Calculated properties

We ran SOGGA11 on RuCoGa₂ (space group C2/m) and found that its DOS within ~0.4 eV of EF is 0.784 states/eV per atom.
When LiPd₂Sn (space group Fm3̄m) is calculated with HSE06 (remark: without LO-TO splitting), the ω_max(Γ) is 351 cm^-1.